Calculated properties

We ran r2SCAN on orthorhombic SrYNi₂In₄ (Amm2, No. 38) and found that its mean atoms-in-molecules (AIM) charge on Sr is 1.30 e, its mean atoms-in-molecules (AIM) charge on Y is 1.62 e, its mean atoms-in-molecules (AIM) charge on Ni is -0.82 e and its mean atoms-in-molecules (AIM) charge on In is -0.32 e.
When C10H12CoN2O6S (C2/c) is calculated with r2SCAN+rVV10, the volume is 10 Å³/atom.
We ran r2SCAN+rVV10 on triclinic K₂MnSe₂S (P1̄, No. 2) and found that its electron m* at 6° relative to [101̄] is 4.3 m0, its electron m* at 13° relative to [110] is 10 m0 and its electron m* at 25° relative to [11̄1] is 25 m0.
When tetragonal Ca₂Ir₃PtSn₄ (P4̄m2, No. 115) is calculated with r2SCAN, the dNN(Ir–Sn) is 2.59 Å, the dNN(Pt–Sn) is 2.66 Å and the dNN(Ca–Sn) is 3.35 Å.